DFT results

1. K$_{4}$SnS$_{4}$ in P$\bar{4}$3m, (001) plane strained biaxially by +0.75%: DFT-PBE electron effective mass m* 0.42 m₀
2. Ga$_{4}$Al$_{4}$N$_{7}$P in Cm, (010) plane strained biaxially by -2.4%: DFT-PBEsol electron effective mass m* 0.24 m₀
3. ordered AuAlSe$_{1.5}$Te$_{0.5}$ in C2: mBJ electron effective mass m* 0.20 m₀
4. MgSn$_{3}$O$_{4}$ in P4mm: vdW-DF-cx electron effective mass m* 0.49 m₀
5. InGaO3 in R32: DFT-PBEsol electron effective mass m* 0.18 m₀
6. Li$_{3}$AgCl$_{4}$ in R$\bar{3}$m: DFT-PBEsol electron effective mass m* 0.56 m₀
7. alpha-cristobalite silicon dioxide: DFT-PBEsol electron effective mass m* 0.53 m₀; vs experiment: SiO2 (amorphous): electron mass 0.5 m_e (film, tunnelling effective mass, thermally grown thin oxide, Fowler-Nordheim tunnelling)
8. zinc-blende GaP in F-43m: LDA+SOC electron effective mass m* 0.31 m₀; vs experiment: electron mass 0.25 m_e (n-type, cyclotron mass, B along [100], pulsed-field cyclotron resonance)
9. β-quartz germanium oxide: DFT (LDA) electron effective mass m* 0.40 m₀
10. Pb$_{3}$ZrHf$_{2}$O$_{9}$ in Cmm2: mBJ electron effective mass m* 0.38 m₀
11. ordered Sn$_{0.25}$Si$_{0.75}$O$_{2}$ in C2/m, (100) plane strained biaxially by -0.5%: DFT-PBE electron effective mass m* 0.35 m₀
12. Sc2AlN3 in Immm, +1.5% biaxial strain in the (001) plane: DFT (LDA) (remark: doubtful) electron effective mass m* 0.29 m₀
13. cubic trilithium bismuthide, -2.25% strain applied along the [111] axis: DFT-PBEsol electron effective mass m* 0.35 m₀
14. SnGeS2Se2 in Pm: r2SCAN+D3(BJ) electron effective mass m* 0.44 m₀
15. Zn$_{2}$Ga$_{2}$O$_{5}$ in P6$_{3}$/mmc, same cell size and shape as Zn$_{2}$In$_{2}$O$_{5}$: revPBE electron effective mass m* 0.12 m₀
16. ordered Cd$_{0.375}$Mg$_{0.625}$S in P3m1: DFT-PBEsol electron effective mass m* 0.23 m₀
17. Hg$_{2}$B$_{2}$O$_{5}$ in P$\bar{1}$, same cell size and shape as Cd$_{2}$B$_{2}$O$_{5}$: DFT-PBEsol electron effective mass m* 0.54 m₀
18. beta-pearl ash: r2SCAN+D3(BJ) electron effective mass m* 0.60 m₀
19. Ag$_{2}$GeS$_{3}$ in Cc: DFT-PBE electron effective mass m* 0.09 m₀
20. ordered Mg$_{0.125}$Cd$_{0.5}$Zn$_{0.375}$O in Pm, +2.4% strain applied along the [001] axis: revTPSS (remark: doubtful: the gap is so narrow that the bands may be inverted) electron effective mass m* 0.07 m₀
21. ordered Ge$_{0.25}$Si$_{0.75}$O$_{2}$ in P$\bar{4}$, +1% strain applied along the [100] axis: GLLB-SC electron effective mass m* 0.68 m₀
22. ordered SrHf$_{0.5}$Ti$_{0.5}$O$_{3}$ in Amm2, under biaxial strain of +1.5% in the (001) plane, other dimensions fixed: vdW-DF-cx electron effective mass m* 2.66 m₀
23. HfTi$_{2}$SiO$_{8}$ in Pm, +3% strain applied along the [010] axis: DFT (LDA) (remark: doubtful: the differences between the cells may be largely numerical noise or rounding) electron effective mass m* 1.15 m₀
24. ordered BaZr$_{0.5}$Ti$_{0.5}$O$_{3}$ in Pmm2, under biaxial strain of +1% in the (010) plane, other dimensions fixed: vdW-DF-cx electron effective mass m* 0.71 m₀
25. PbCl2-type calcium difluoride: DFT-PBE electron effective mass m* 0.53 m₀
26. 2H-carborundum in P6$_{3}$mc, -0.5% strain applied along the [0001] axis: DFT-PBEsol electron effective mass m* 0.35 m₀; vs experiment: unstrained SiC (α, P63mc): electron mass 0.6 m_e (averaged effective mass)
27. ZrSnGeSi$_{3}$N$_{8}$ in R3m: GLLB-SC electron effective mass m* 0.22 m₀
28. Mg3F2Br4 in I4/mmm, +1.2% biaxial strain in the (001) plane: RPBE electron effective mass m* 0.38 m₀
29. KH$_{2}$PO$_{3}$Te in Cm, -1.2% strain applied along the [010] axis: DFT (r2SCAN) electron effective mass m* 0.69 m₀
30. ordered Sn$_{0.125}$Si$_{0.875}$C in Cm, shear strain of +4.5% between the [001] and [010] directions: DFT-PBEsol electron effective mass m* 0.35 m₀
31. AuBr in P42/ncm, -2.25% uniaxial strain along [100], other dimensions held: revPBE+D3(BJ) electron effective mass m* 0.61 m₀
32. ordered Ge$_{0.1875}$Si$_{0.8125}$ in Cm, (001) plane strained biaxially by -0.8%: DFT-PBE electron effective mass m* 0.28 m₀